harmonic transition-state theory on r2SCAN+rVV10//rev-vdW-DF2 gives the reaction SiN(CH3)2* + H* → HN(CH3)2* + Si* on Si-terminated NiSi2(111) (remark: the same calculation in rev-vdW-DF2 missed its lab check on barriers; the saddle is only one stage's, and another may be higher; DFT didn't follow the whole path) a log₁₀(k<sub>1</sub>/s⁻¹), forward step, per site with θ = 1 for each adsorbed reactant, T = 200 °C of 2.9, a log₁₀(k<sub>1</sub>/s⁻¹), forward step, per site with θ = 1 for each adsorbed reactant, T = 300 °C of 4.8, a log₁₀(k<sub>1</sub>/s⁻¹), forward step, per site with θ = 1 for each adsorbed reactant, T = 400 °C of 6.2 and a log10 of the reverse reaction rate per site in s⁻¹ at unit coverages and 300 °C of 6.5.

harmonic transition-state theory on rev-vdW-DF2 predicts that the reaction CH3NCH* → CH3N* + CH* on Si-terminated C54-TiSi2(111) (remark: this method missed its lab check on barriers; the surface itself rearranges) has a base-10 logarithm of the forward reaction rate constant in s⁻¹ at 200 °C of 4.9, a base-10 logarithm of the forward reaction rate constant in s⁻¹ at 300 °C of 6.5, a base-10 logarithm of the forward reaction rate constant in s⁻¹ at 400 °C of 7.6 and a log10 of the reverse reaction rate per site in s⁻¹ at unit coverages and 300 °C of 2.1.

harmonic transition-state theory on r2SCAN+rVV10//rev-vdW-DF2 gives the reaction SiBr2N(CH3)2* → SiBrN(CH3)2* + Br* on Si-terminated TiSi(210) (axes b < c < a) (remark: the same calculation in rev-vdW-DF2 missed its lab check on barriers) a base-10 logarithm of the forward reaction rate constant in s⁻¹ at 200 °C of 12.2, a base-10 logarithm of the forward reaction rate constant in s⁻¹ at 300 °C of 12.3, a base-10 logarithm of the forward reaction rate constant in s⁻¹ at 400 °C of 12.3 and a log10 of the reverse reaction rate per site in s⁻¹ at unit coverages and 300 °C of 11.1.

harmonic transition-state theory on rev-vdW-DF2 gives the Langmuir–Hinshelwood step AlH<sub>3</sub>Cl* + WCl<sub>4</sub>* → WHCl<sub>4</sub>* + AlH<sub>2</sub>Cl* on W(110) (remark: this method missed its lab check on barriers; only an estimate, as no saddle converged) a log₁₀(k<sub>1</sub>/s⁻¹), forward step, per site with θ = 1 for each adsorbed reactant, T = 200 °C of 5.0, a log₁₀(k<sub>1</sub>/s⁻¹), forward step, per site with θ = 1 for each adsorbed reactant, T = 300 °C of 6.4, a log₁₀(k<sub>1</sub>/s⁻¹), forward step, per site with θ = 1 for each adsorbed reactant, T = 400 °C of 7.4 and a log10 of the reverse reaction rate per site in s⁻¹ at unit coverages and 300 °C of 6.9.